DFT results

Calculations on an O atom (neighbours Zn at 2.11 Å (which has 5 O), In at 2.15 Å (5 O), In at 2.19 Å (6 O), In at 2.25 Å (6 O)) in amorphous In-Zn oxide (In:Zn = 1:5) (defect-free, quenched sample 1, rearranged to a lower form, 1 eV broadening, energy scale calibrated to ZnO's measured peak) with r²SCAN with half a core hole (remark: not checked against measurements; a learned potential made the glass) yield an O K-edge σ_abs at peak 1 of 3 of 1.11 Mb, an O K-edge XANES peak height (absolute cross section, 2nd of 3 peaks) of 1.00 Mb and an O K-edge NEXAFS cross section at the 3rd of 3 maxima of 0.72 Mb.
Calculations on an O atom (neighbours Ga at 1.83 Å (which has 4 O), In at 2.14 Å (6 O), Zn at 2.15 Å (4 O), In at 2.59 Å (5 O)) in low-density a-InGaZnO4 (ρ = 5.53 g/cm³) (melt-quench model no. 7, without defects, 1 eV smearing, energy calibration from the experimental ZnO peak position) with r²SCAN with a full core hole (remark: not checked against measurements; a learned potential made the glass) yield an O K-edge σ_abs at peak 1 of 3 of 0.99 Mb, an O K-edge XANES peak height (absolute cross section, 2nd of 3 peaks) of 0.96 Mb and an O K-edge NEXAFS cross section at the 3rd of 3 maxima of 0.35 Mb.
Calculations on an O atom (neighbours Ga at 1.91 Å (which has 4 O), Zn at 1.97 Å (4 O), Zn at 2.03 Å (4 O), Zn at 2.03 Å (4 O)) in amorphous oxide of Ga and Zn in the atomic ratio 1:5 (melt-quench model no. 1, without defects, 1 eV smearing, energy calibration from the experimental ZnO peak position) with r²SCAN with a full core hole (remark: not checked against measurements; a learned potential made the glass) yield an O K-edge σ_abs at peak 1 of 3 of 1.38 Mb, an O K-edge XANES peak height (absolute cross section, 2nd of 3 peaks) of 1.24 Mb and an O K-edge NEXAFS cross section at the 3rd of 3 maxima of 0.34 Mb.
Calculations on an O atom (of a hydroxyl; neighbours Ga at 1.88 Å (which has 4 O), Ga at 1.91 Å (5 O); H at 0.997 Å; 1.0 Å from the defect) at interstitial H (charge +1; as a hydroxyl; nearest metals Ga at 2.5 Å, Ga at 2.6 Å, Ga at 2.6 Å, Ga at 2.7 Å and Ga at 3.3 Å) in amorphous oxide of Ga and Zn in the atomic ratio 5:1 (1 eV smearing, energy calibration from the experimental ZnO peak position) with r²SCAN with half a core hole (remark: not checked against measurements; a learned potential made the glass; includes a lasting rearrangement of the glass) yield an O K-edge σ_abs at peak 1 of 3 of 0.73 Mb, an O K-edge XANES peak height (absolute cross section, 2nd of 3 peaks) of 0.88 Mb and an O K-edge NEXAFS cross section at the 3rd of 3 maxima of 1.25 Mb.
Calculations on an O atom (neighbours Ga at 1.87 Å (which has 4 O), Zn at 1.96 Å (4 O), Zn at 2.03 Å (4 O), Zn at 2.12 Å (4 O); 2.69 Å from the defect) at an O vacancy (charge +2; the missing O was bonded to 1 Ga and 2 Zn; nearest metals Zn at 2.3 Å, Zn at 2.6 Å, Ga at 2.9 Å, Zn at 3.1 Å and Zn at 3.1 Å) in amorphous oxide of Ga and Zn in the atomic ratio 1:2 (1 eV smearing, energy calibration from the experimental ZnO peak position) with LAK with a full core hole on r²SCAN geometries (remark: not checked against measurements; a learned potential made the glass) yield an absorption cross-section at the only O K-edge peak of 1.31 Mb.
With r²SCAN with half a core hole, we obtain for an O atom (neighbours Ga at 1.97 Å (which has 4 O), Ga at 1.98 Å (4 O), Zn at 1.99 Å (4 O), In at 2.31 Å (5 O); 1.99 Å from the defect) at an O vacancy (charge +2; the missing O was bonded to 1 Ga and 3 Zn; nearest metals Zn at 1.7 Å, Zn at 2.4 Å, Ga at 2.4 Å, Zn at 3.0 Å and Ga at 3.3 Å) in amorphous oxide with a metal composition of In:Ga:Zn = 1:1:2 (1 eV smearing, energy calibration from the experimental ZnO peak position) (remark: not checked against measurements; a learned potential made the glass; includes a lasting rearrangement of the glass) an O K-edge σ_abs at peak 1 of 4 of 1.13 Mb, an O K-edge XANES peak height (absolute cross section, 2nd of 4 peaks) of 0.72 Mb, an O K-edge NEXAFS cross section at the 3rd of 4 maxima of 0.70 Mb and a photoabsorption cross-section σ at O K-edge peak 4 of 4 of 0.66 Mb.
With r²SCAN with half a core hole, we obtain for an O atom (neighbours Ga at 1.86 Å (which has 4 O), Ga at 1.90 Å (4 O), Zn at 2.05 Å (4 O), Zn at 2.10 Å (4 O)) in amorphous oxide with a metal composition of In:Ga:Zn = 1:3:6 (melt-quench model no. 8, without defects, 1 eV smearing, energy calibration from the experimental ZnO peak position) (remark: not checked against measurements; a learned potential made the glass) an absorption cross-section at the only O K-edge peak of 1.94 Mb.
Calculations on an O atom (neighbours Ga at 1.84 Å (which has 4 O), Ga at 1.87 Å (4 O), Zn at 1.95 Å (4 O)) in amorphous oxide of Ga and Zn in the atomic ratio 1:1 (melt-quench model no. 2, without defects, 1 eV smearing, energy calibration from the experimental ZnO peak position) with r²SCAN with a full core hole (remark: not checked against measurements; a learned potential made the glass) yield an absorption cross-section at the only O K-edge peak of 1.27 Mb.
With LAK with a full core hole on r²SCAN geometries, we obtain for an O atom (neighbours Ga at 1.88 Å (which has 4 O), Zn at 1.97 Å (4 O), Zn at 2.08 Å (4 O), In at 2.18 Å (6 O)) in amorphous oxide with a metal composition of In:Ga:Zn = 4:2:3 (melt-quench model no. 5, without defects, 1 eV smearing, energy calibration from the experimental ZnO peak position) (remark: not checked against measurements; a learned potential made the glass) an O K-edge σ_abs at peak 1 of 3 of 1.06 Mb, an O K-edge XANES peak height (absolute cross section, 2nd of 3 peaks) of 0.95 Mb and an O K-edge NEXAFS cross section at the 3rd of 3 maxima of 0.43 Mb.
With LAK with a full core hole on r²SCAN geometries, we obtain for an O atom (neighbours Ga at 1.85 Å (which has 4 O), Ga at 1.87 Å (4 O), In at 2.12 Å (5 O); 2.42 Å from the defect) at an O vacancy (charge +2; the missing O was bonded to 2 In and 1 Ga; nearest metals Ga at 2.1 Å, In at 2.2 Å, In at 2.3 Å, In at 3.2 Å and Zn at 3.3 Å) in amorphous oxide with a metal composition of In:Ga:Zn = 3:1:1 (1 eV smearing, energy calibration from the experimental ZnO peak position) (remark: not checked against measurements; a learned potential made the glass; includes a lasting rearrangement of the glass) an absorption cross-section at the only O K-edge peak of 1.10 Mb.
Calculations on an O atom (neighbours Ga at 1.86 Å (which has 5 O), Ga at 1.89 Å (6 O), Ga at 1.94 Å (5 O)) in amorphous oxide of In and Ga in the atomic ratio 1:2 (melt-quench model no. 2, without defects, 1 eV smearing, energy calibration from the experimental ZnO peak position) with LAK with a full core hole on r²SCAN geometries (remark: not checked against measurements; a learned potential made the glass) yield an O K-edge σ_abs at peak 1 of 3 of 1.18 Mb, an O K-edge XANES peak height (absolute cross section, 2nd of 3 peaks) of 1.03 Mb and an O K-edge NEXAFS cross section at the 3rd of 3 maxima of 0.31 Mb.
Calculations on an O atom (neighbours Ga at 1.85 Å (which has 4 O), Ga at 1.87 Å (4 O), Ga at 1.97 Å (5 O)) (the lower in binding energy of 2 such) in amorphous oxide of Ga and Zn in the atomic ratio 2:1 (melt-quench model no. 3, without defects, 1 eV smearing, energy calibration from the experimental ZnO peak position) with r²SCAN with half a core hole (remark: not checked against measurements; a learned potential made the glass) yield an O K-edge σ_abs at peak 1 of 2 of 1.32 Mb and an O K-edge XANES peak height (absolute cross section, 2nd of 2 peaks) of 1.07 Mb.
With LAK with a full core hole on r²SCAN geometries, we obtain for an O atom (neighbours Ga at 1.87 Å (which has 4 O), In at 2.13 Å (6 O), In at 2.35 Å (6 O), In at 2.43 Å (5 O)) in amorphous oxide with a metal composition of In:Ga:Zn = 5:1:6 (melt-quench model no. 7, without defects, 1 eV smearing, energy calibration from the experimental ZnO peak position) (remark: not checked against measurements; a learned potential made the glass) an O K-edge σ_abs at peak 1 of 3 of 0.83 Mb, an O K-edge XANES peak height (absolute cross section, 2nd of 3 peaks) of 0.67 Mb and an O K-edge NEXAFS cross section at the 3rd of 3 maxima of 0.87 Mb.
With r²SCAN with a full core hole, we obtain for an O atom (neighbours Ga at 1.82 Å (which has 4 O), Ga at 1.87 Å (4 O), In at 2.27 Å (6 O); 2.66 Å from the defect) at an O vacancy (charge +2; the missing O was bonded to 2 Ga and 1 Zn; nearest metals Ga at 2.5 Å, Zn at 2.7 Å, Ga at 2.7 Å, Ga at 2.9 Å and Ga at 3.1 Å) in amorphous oxide with a metal composition of In:Ga:Zn = 1:2:1 (1 eV smearing, energy calibration from the experimental ZnO peak position) (remark: not checked against measurements; a learned potential made the glass) an O K-edge σ_abs at peak 1 of 2 of 1.28 Mb and an O K-edge XANES peak height (absolute cross section, 2nd of 2 peaks) of 0.92 Mb.
Calculations on an O atom (neighbours Zn at 1.89 Å (which has 3 O), Zn at 1.96 Å (4 O), Zn at 2.00 Å (4 O), Zn at 2.05 Å (4 O); 3.11 Å from the defect) at an O vacancy (charge 0; the missing O was bonded to 2 In and 2 Zn; nearest metals In at 1.5 Å, Zn at 1.9 Å, Zn at 2.4 Å, In at 2.5 Å and Zn at 2.9 Å) in amorphous oxide of In and Zn in the atomic ratio 1:2 (1 eV smearing, energy calibration from the experimental ZnO peak position) with r²SCAN with half a core hole (remark: not checked against measurements; a learned potential made the glass; includes a lasting rearrangement of the glass) yield an O K-edge σ_abs at peak 1 of 2 of 1.30 Mb and an O K-edge XANES peak height (absolute cross section, 2nd of 2 peaks) of 0.60 Mb.
With r²SCAN with half a core hole, we obtain for an O atom (of a hydroxyl; neighbours Zn at 1.99 Å (which has 4 O), In at 2.16 Å (6 O), Ga at 2.30 Å (5 O); H at 0.973 Å; 0.97 Å from the defect) at interstitial H (charge +1; as a hydroxyl; nearest metals Zn at 2.5 Å, In at 2.7 Å, Ga at 2.8 Å, Ga at 3.0 Å and In at 3.1 Å) in amorphous oxide with a metal composition of In:Ga:Zn = 3:1:2 (1 eV smearing, energy calibration from the experimental ZnO peak position) (remark: not checked against measurements; a learned potential made the glass; the structure isn't a minimum in HSE06) an absorption cross-section at the only O K-edge peak of 1.37 Mb.
Calculations on an O atom (neighbours In at 2.10 Å (which has 5 O), In at 2.12 Å (5 O), In at 2.18 Å (6 O), In at 2.54 Å (6 O)) in amorphous oxide of In and Zn in the atomic ratio 5:1 (melt-quench model no. 4, without defects, 1 eV smearing, energy calibration from the experimental ZnO peak position) with r²SCAN with a full core hole (remark: not checked against measurements; a learned potential made the glass) yield an O K-edge σ_abs at peak 1 of 3 of 1.18 Mb, an O K-edge XANES peak height (absolute cross section, 2nd of 3 peaks) of 0.68 Mb and an O K-edge NEXAFS cross section at the 3rd of 3 maxima of 0.66 Mb.
With LAK with a full core hole on r²SCAN geometries, we obtain for an O atom (neighbours Zn at 1.93 Å (which has 4 O), In at 2.03 Å (4 O), Zn at 2.05 Å (5 O), Zn at 2.08 Å (4 O); 2.42 Å from the defect) at an O vacancy (charge +2; the missing O was bonded to 2 In and 2 Zn; nearest metals In at 2.4 Å, In at 2.7 Å, Zn at 2.7 Å, Zn at 2.7 Å and Zn at 2.7 Å) in amorphous In-Zn oxide (In:Zn = 1:1) (1 eV broadening, energy scale calibrated to ZnO's measured peak) (remark: not checked against measurements; a learned potential made the glass) an O K-edge σ_abs at peak 1 of 2 of 1.01 Mb and an O K-edge XANES peak height (absolute cross section, 2nd of 2 peaks) of 0.55 Mb.
With r²SCAN with a full core hole, we obtain for an O atom (neighbours Ga at 1.86 Å (which has 4 O), Ga at 1.88 Å (5 O), Ga at 2.20 Å (5 O)) in amorphous oxide of In and Ga in the atomic ratio 1:5 (melt-quench model no. 8, without defects, 1 eV smearing, energy calibration from the experimental ZnO peak position) (remark: not checked against measurements; a learned potential made the glass) an O K-edge σ_abs at peak 1 of 3 of 1.44 Mb, an O K-edge XANES peak height (absolute cross section, 2nd of 3 peaks) of 0.74 Mb and an O K-edge NEXAFS cross section at the 3rd of 3 maxima of 0.49 Mb.
With r²SCAN with a full core hole, we obtain for the mean spectrum of 56 random O atoms in amorphous In-Ga-Zn oxide (In:Ga:Zn = 4:1:1) (defect-free, 1 eV broadening, energy scale calibrated to ZnO's measured peak) (remark: not checked against measurements; a learned potential made the glass) an O K-edge σ_abs at peak 1 of 2 of 0.93 Mb and an O K-edge XANES peak height (absolute cross section, 2nd of 2 peaks) of 0.74 Mb.
With LAK with a full core hole on r²SCAN geometries, we obtain for an O atom (neighbours In at 2.15 Å (which has 6 O), In at 2.18 Å (6 O), In at 2.22 Å (6 O), In at 2.28 Å (5 O)) in amorphous In-Ga-Zn oxide (In:Ga:Zn = 2:1:3) (defect-free, quenched sample 3, 1 eV broadening, energy scale calibrated to ZnO's measured peak) (remark: not checked against measurements; a learned potential made the glass) an O K-edge σ_abs at peak 1 of 5 of 0.97 Mb, an O K-edge XANES peak height (absolute cross section, 2nd of 5 peaks) of 0.93 Mb, an O K-edge NEXAFS cross section at the 3rd of 5 maxima of 0.62 Mb, a photoabsorption cross-section σ at O K-edge peak 4 of 5 of 0.60 Mb and a photoabsorption cross-section σ at O K-edge peak 5 of 5 of 0.42 Mb.
Calculations on an O atom (neighbours Ga at 1.85 Å (which has 4 O), Zn at 1.88 Å (4 O), Ga at 1.92 Å (4 O)) in amorphous oxide with a metal composition of In:Ga:Zn = 1:3:2 (melt-quench model no. 8, without defects, 1 eV smearing, energy calibration from the experimental ZnO peak position) with r²SCAN with half a core hole (remark: not checked against measurements; a learned potential made the glass) yield an O K-edge σ_abs at peak 1 of 3 of 1.24 Mb, an O K-edge XANES peak height (absolute cross section, 2nd of 3 peaks) of 1.12 Mb and an O K-edge NEXAFS cross section at the 3rd of 3 maxima of 0.46 Mb.
Calculations on an O atom (neighbours Zn at 1.88 Å (which has 4 O), Ga at 1.89 Å (5 O), Zn at 1.99 Å (4 O), Ga at 2.15 Å (5 O)) in amorphous oxide with a metal composition of In:Ga:Zn = 1:4:1 (melt-quench model no. 7, without defects, 1 eV smearing, energy calibration from the experimental ZnO peak position) with r²SCAN with a full core hole (remark: not checked against measurements; a learned potential made the glass) yield an O K-edge σ_abs at peak 1 of 3 of 0.91 Mb, an O K-edge XANES peak height (absolute cross section, 2nd of 3 peaks) of 1.07 Mb and an O K-edge NEXAFS cross section at the 3rd of 3 maxima of 0.54 Mb.
With LAK with a full core hole on r²SCAN geometries, we obtain for the mean spectrum of 8 random O atoms in amorphous oxide with a metal composition of In:Ga:Zn = 2:3:1 (melt-quench model no. 6, without defects, 1 eV smearing, energy calibration from the experimental ZnO peak position) (remark: not checked against measurements; a learned potential made the glass) an absorption cross-section at the only O K-edge peak of 1.06 Mb.